Simulation summary

With r²SCAN, we obtain for Ca3Ta2O8 in I41/a an elastic constant (C16) of 0.7 GPa.
Calculations on Ca2 I1 Li1 O6 in P2<sub>1</sub>/c, monoclinic with r²SCAN yield an elastic constant (C44) of 78.5 GPa, an elastic constant (C55) of 63.4 GPa, an elastic constant (C66) of 35.3 GPa, an elastic constant (C15) of 3.1 GPa, an elastic constant (C25) of -5.5 GPa and an elastic constant (C35) of 1.3 GPa.
Calculations on Al2 S1 Zr4 in C2/m, monoclinic with r²SCAN yield an elastic constant (C44) of 82.9 GPa, an elastic constant (C55) of 64.7 GPa, an elastic constant (C66) of 110 GPa, an elastic constant (C15) of 7.6 GPa, an elastic constant (C25) of 2.1 GPa and an elastic constant (C35) of -9.9 GPa.
With r²SCAN, we obtain for Nb2 Pd1 Sn1 in P4/mmm, tetragonal (remark: elastically unstable) an elastic constant (C11) of 185 GPa, an elastic constant (C12) of 196 GPa, an elastic constant (C13) of 133 GPa, an elastic constant (C33) of 252 GPa, an elastic constant (C44) of 79.5 GPa and an elastic constant (C66) of 64.6 GPa.
Calculations on Mg3Hf2 in R-3m with r²SCAN yield an elastic constant (C11) of 135 GPa, an elastic constant (C12) of 41.3 GPa, an elastic constant (C13) of 15.9 GPa, an elastic constant (C33) of 137 GPa, an elastic constant (C44) of 18.0 GPa and an elastic constant (C14) of -21.2 GPa.
Calculations on Mo7 Ti1 in P4/mmm, tetragonal with r²SCAN yield an elastic constant (C11) of 388 GPa, an elastic constant (C12) of 217 GPa, an elastic constant (C13) of 151 GPa, an elastic constant (C33) of 450 GPa, an elastic constant (C44) of 89.2 GPa and an elastic constant (C66) of 148 GPa.
With r²SCAN+U, we obtain for CsFe2F6 in Pnma an elastic constant (C44) of 31.1 GPa, an elastic constant (C55) of 18.1 GPa and an elastic constant (C66) of 26.2 GPa.
With r²SCAN, we obtain for LaPtAl2 in Cmcm an elastic constant (C44) of 43.3 GPa, an elastic constant (C55) of 76.6 GPa and an elastic constant (C66) of 31.3 GPa.
With r²SCAN, we obtain for Mg5Au3In in P63/mcm an elastic constant (C11) of 117 GPa, an elastic constant (C12) of 78.7 GPa, an elastic constant (C13) of 37.0 GPa, an elastic constant (C33) of 117 GPa and an elastic constant (C44) of 9.2 GPa.
Calculations on Sc5 Zr2 in C2/c, monoclinic with r²SCAN yield an elastic constant (C11) of 112 GPa, an elastic constant (C12) of 40.2 GPa, an elastic constant (C13) of 40.0 GPa, an elastic constant (C22) of 122 GPa, an elastic constant (C23) of 40.5 GPa and an elastic constant (C33) of 116 GPa.
Calculations on C<sub>8</sub>H<sub>8</sub>Br<sub>2</sub> in P2<sub>1</sub>/c, monoclinic with r²SCAN+rVV10 yield an elastic constant (C11) of 21.2 GPa, an elastic constant (C12) of 7.9 GPa, an elastic constant (C13) of 6.4 GPa, an elastic constant (C22) of 17.8 GPa, an elastic constant (C23) of 12.4 GPa and an elastic constant (C33) of 17.9 GPa.
Calculations on B1 Pt1 in R-3m, rhombohedral with r²SCAN yield an elastic constant (C11) of 273 GPa, an elastic constant (C12) of 151 GPa, an elastic constant (C13) of 145 GPa, an elastic constant (C33) of 442 GPa, an elastic constant (C44) of 56.3 GPa and an elastic constant (C14) of -19.4 GPa.
With r²SCAN, we obtain for Ca1 Sr2 Zn2 in P4/mbm, tetragonal an elastic constant (C11) of 37.8 GPa, an elastic constant (C12) of 15.7 GPa, an elastic constant (C13) of 21.6 GPa, an elastic constant (C33) of 31.7 GPa, an elastic constant (C44) of 15.1 GPa and an elastic constant (C66) of 9.9 GPa.
With r²SCAN+U, we obtain for Fe1 Ni1 O6 Te1 in P4<sub>2</sub>nm, tetragonal an elastic constant (C11) of 231 GPa, an elastic constant (C12) of 154 GPa, an elastic constant (C13) of 134 GPa, an elastic constant (C33) of 383 GPa, an elastic constant (C44) of 63.2 GPa and an elastic constant (C66) of 170 GPa.
Calculations on FePd3 in R-3m with r²SCAN yield an elastic constant (C11) of 267 GPa, an elastic constant (C12) of 128 GPa, an elastic constant (C13) of 127 GPa, an elastic constant (C33) of 314 GPa, an elastic constant (C44) of 54.9 GPa and an elastic constant (C14) of 25.3 GPa.
With r²SCAN+rVV10, we obtain for Hf1 Mn2 Se6 in C2/m, monoclinic an elastic constant (C44) of 40.0 GPa, an elastic constant (C55) of 25.6 GPa, an elastic constant (C66) of 15.3 GPa, an elastic constant (C15) of 8.4 GPa, an elastic constant (C25) of -0.1 GPa and an elastic constant (C35) of 25.4 GPa.
With r²SCAN, we obtain for O4 Ti1 Zn2 in C2/m, monoclinic an elastic constant (C46) of 10.5 GPa.
With r²SCAN, we obtain for Ag8 Ba1 Pd4 in I4/mmm, tetragonal an elastic constant (C11) of 167 GPa, an elastic constant (C12) of 43.4 GPa, an elastic constant (C13) of 73.4 GPa, an elastic constant (C33) of 149 GPa, an elastic constant (C44) of 26.1 GPa and an elastic constant (C66) of 14.9 GPa.
With r²SCAN, we obtain for Al1 Ga2 La3 O9 in P-3m1, trigonal an elastic constant (C11) of 376 GPa, an elastic constant (C12) of 123 GPa, an elastic constant (C13) of 113 GPa, an elastic constant (C33) of 384 GPa, an elastic constant (C44) of 116 GPa and an elastic constant (C14) of 12.4 GPa.
Calculations on Nb3Al3N in Fd-3m with r²SCAN yield an elastic constant (C11) of 390 GPa, an elastic constant (C12) of 99.0 GPa and an elastic constant (C44) of 121 GPa.
Calculations on C12H13NOS in P21 with r²SCAN+rVV10 yield an elastic constant (C44) of 6.3 GPa, an elastic constant (C55) of 6.9 GPa, an elastic constant (C66) of 7.9 GPa, an elastic constant (C15) of 2.5 GPa, an elastic constant (C25) of 1.6 GPa and an elastic constant (C35) of 1.0 GPa.
Calculations on S2 V3 in I4/mmm, tetragonal with r²SCAN+rVV10 yield an elastic constant (C11) of 256 GPa, an elastic constant (C12) of 25.1 GPa, an elastic constant (C13) of 17.4 GPa, an elastic constant (C33) of 59.5 GPa, an elastic constant (C44) of 27.9 GPa and an elastic constant (C66) of 125 GPa.
With r²SCAN, we obtain for Mg1 Rh5 Sc4 in P4/mmm, tetragonal an elastic constant (C11) of 247 GPa, an elastic constant (C12) of 95.4 GPa, an elastic constant (C13) of 91.9 GPa, an elastic constant (C33) of 246 GPa, an elastic constant (C44) of 59.6 GPa and an elastic constant (C66) of 63.5 GPa.
With r²SCAN+U, we obtain for Mn1 O8 Ta1 Zr2 in C2/m, monoclinic an elastic constant (C46) of 3.9 GPa.